First-principles data

When Zr₂PbC (space group P6₃/mmc, no. 194) (r2SCAN structure) is calculated with HSE06 + Boltzmann transport with a constant mean free path (remark: the same calculation in r2SCAN missed its lab check; so anisotropic that a polycrystal's value can lie far from the mean), the ordinary R_H (B ∥ a, B → 0, 295 K) is -3.13 ×10⁻¹⁰ m³/C, the ordinary Hall coefficient R_0 in the low-field limit (T = 295 K, H ∥ c, negative for electrons) is -2.04 ×10⁻¹⁰ m³/C and the direction-averaged ordinary low-field Hall coefficient R_H at 295 K (negative for electrons) is -2.77 ×10⁻¹⁰ m³/C.
We ran r²SCAN + Boltzmann transport with a constant relaxation time on NbTe₄ (space group P4/mcc, no. 124) (r2SCAN structure) (remark: this method missed its lab check on Hall coefficients for a constant mean free path; without dispersion, so weakly bound layers or chains may lie too far apart; so anisotropic that a polycrystal's value can lie far from the mean) and found that its ordinary R_H (B ∥ a, B → 0, 295 K) is -7.01 ×10⁻¹⁰ m³/C, its ordinary Hall coefficient R_0 in the low-field limit (T = 295 K, H ∥ c, negative for electrons) is -42.6 ×10⁻¹⁰ m³/C and its direction-averaged ordinary low-field Hall coefficient R_H at 295 K (negative for electrons) is -18.9 ×10⁻¹⁰ m³/C.